First-principles data

## Ba5In4Te4S7 in Imm2, electrons
HSE06+SOC results
peak thermoelectric power factor per relaxation time at 300 K: 3.2 ×10¹⁰ W/(m K² s)
peak thermoelectric power factor per relaxation time at 600 K: 11 ×10¹⁰ W/(m K² s)
peak thermoelectric power factor per relaxation time at 900 K: 22 ×10¹⁰ W/(m K² s)

## BaTiO3(100) (Amm2) on a CdSe(100) (F-43m) substrate
r2SCAN+rVV10 results
shortest distance across the interface: 2.10 Å

## anatase TiO2 in I41/amd, interstitial K, in the growth that favours it most
r2SCAN with HSE06 band edges results
midgap formation energy: 2.94 eV

## C2 Cs1 Hg1 O6 in C2/c
r²SCAN results
calculated energy gap: 0.22 eV

## Al2 Co1 Ir2 Zn1 Zr3 in Amm2
r²SCAN results
electric field gradient Vzz at Ir: 38.2 ×10²¹ V/m²
Ir-site field-gradient asymmetry parameter: 0.14

## La3Au2Ge2 in C2/m
r²SCAN results
electric field gradient Vzz at Au: 35.7 ×10²¹ V/m²
Au-site field-gradient asymmetry parameter: 0.36
magnitude of e²qQ/h at the Au site: 473 MHz
highest ν_NQR(Au): 241 MHz

## B4 La5 N9 in Pbcm
r2SCAN+SOC results
relaxation-time-normalized electrical conductivity of the undoped crystal parallel to the b axis at 900 K: 0.00052 ×10¹⁸ per Ω m s

## Zr2MnGa8 in P4/mmm
r2SCAN+SOC results
μ_orb of Mn (spins ∥ c): 0.018 μB
Zr orbital moment for magnetization along the a axis: 0.005 μB
Mn orbital moment for magnetization along the a axis: 0.028 μB

## Ba3ReN4 in Pmn21
HSE06 results
calculated direct band gap: 0.58 eV
calculated energy gap including spin-orbit interaction: 0.45 eV

## At2 Ba2 Hg1 O2 in C2/m
r2SCAN+rVV10 results
electric field gradient Vzz at Hg: -64.3 ×10²¹ V/m²
Hg-site field-gradient asymmetry parameter: 0.13

## Ce4 O9 Th1 in I-4
HSE06 results
largest magnitude of the magnetisation integrated over one Ce-centred atomic sphere: 0.65 μB

## Ba2 Ir1 Rh1 Sn4 in Amm2
r²SCAN results
Rh-site field-gradient asymmetry parameter: 0.55
electric field gradient Vzz at Ir: -11.4 ×10²¹ V/m²
Ir-site field-gradient asymmetry parameter: 0.95
magnitude of e²qQ/h at the Ir site: 225 MHz
highest ν_NQR(Ir): 129 MHz

## Bi2 Pt3 Sb1 in Cmcm
r²SCAN results
Bi-site field-gradient asymmetry parameter: 0.20

## monoclinic double perovskite Sr2InNbO6, Cr substitutional on Nb (Cr_Nb), in the growth that favours it most
r2SCAN with HSE06 band edges results
remark: further charges may be stable
midgap formation energy: 0.87 eV

## silver permanganate in P21/c
r2SCAN+SOC results
remark: The undoped crystal's own electrons and holes change the coefficient by 10 μV/K or more up to 10¹⁸ per cm³ at 600 K and up to 10²⁰ at 900 K, and the second set's often at heavier doping and lower temperature too. Those values hang on the gap, and on giving electrons and holes the same relaxation time. r2SCAN usually makes a gap too narrow. HSE06 gives these bands a gap of 1.41 eV
intrinsic carrier conc. (T = 300 K): 1.8e+14 cm⁻³

## amorphous Ti0.9B0.1O1.95 on GaN
r²SCAN results
remark: a learned potential made the glass
gate dielectric density: 2.812 g cm⁻³
optical dielectric constant of the insulator: 3.910

## HP-potassium triborate, conduction electrons
r2SCAN+SOC results
300 K Seebeck coefficient when doped to 1e+21 carriers per cubic centimeter: -21 uV/K

## cotunnite-type calcium fluoride, Mg substitutional on Ca (Mg_Ca), in the growth that favours it most
r2SCAN with HSE06 band edges results
remark: further charges may be stable
energy of formation for net charge 0 with the electron chemical potential at the VBM: 0.81 eV

## Ag1 C1 La3 in C2/m
r²SCAN results
net magnetization: 0.00 Bohr magnetons per atom

## Mg1 Sb2 Te4 in R-3m, conduction electrons
r2SCAN+SOC results
remark: The undoped crystal's own electrons and holes change the coefficient by 10 μV/K or more up to 10¹⁸ per cm³ at 600 K and up to 10¹⁹ at 900 K, and the second set's often at heavier doping and lower temperature too. Those values hang on the gap, and on giving electrons and holes the same relaxation time. r2SCAN usually makes a gap too narrow. HSE06 gives these bands a gap of 0.48 eV
peak thermoelectric power factor per relaxation time at 900 K: 99 ×10¹⁰ W/(m K² s)

## Pa2Os2In in P4/mbm
r²SCAN results
electric field gradient Vzz at Os: 22.7 ×10²¹ V/m²
Os-site field-gradient asymmetry parameter: 0.44
magnitude of e²qQ/h at the Os site: 473 MHz
highest ν_NQR(Os): 244 MHz

## chromium nitride in Immm
r2SCAN+SOC results
μ_orb of Cr (spins ∥ c): -0.019 μB

## AgCuGa2O4 in P-6m2
r2SCAN+SOC results
remark: The undoped crystal's own electrons and holes change the coefficient by 10 μV/K or more up to 10¹⁹ per cm³ at 600 K and up to 10²⁰ at 900 K, and the second set's often at heavier doping and lower temperature too. Those values, of which some even have their sign reversed, hang on the gap, and on giving electrons and holes the same relaxation time. r2SCAN usually makes a gap too narrow. HSE06 gives these bands a gap of 1.64 eV
undoped electrical conductivity over relaxation time at 300 K: 5.1e-05 ×10¹⁸ per Ω m s

## Au1 Ga1 La2 Se5 in Cmc21, gold-197 Mössbauer spectra
r2SCAN+rVV10 results
quadrupole splitting ΔEQ of Au: 4.12 mm/s
electric field gradient Vzz at Au: 38.4 ×10²¹ V/m²
Au-site field-gradient asymmetry parameter: 0.26